Calculated properties

monolayer NbOBr2 in the NbOI2 structure, coherent single-domain switching under +2% biaxial strain, lattice vectors fixed
functional: DFT (PBEsol)
remark: not checked against measurements
switching barrier: 60.91 meV per 8-atom cell